Calculated properties

## Sr$_{2}$YSbO$_{6}$ (No. 14)
r²SCAN results
adhesion work on the Al(001) surface (r2SCAN meta-GGA): 1.49 J/m^2